Calculated properties

| Formula | Space group | Theory | Atomic volume [Å³ per atom] |
|---|---|---|---|
| LiNiBO3 | Cc | PBE+U | 9.6 |
| hafnium titanium silicide HfTiSi₄ | Amm2 | PBE | 15.4 |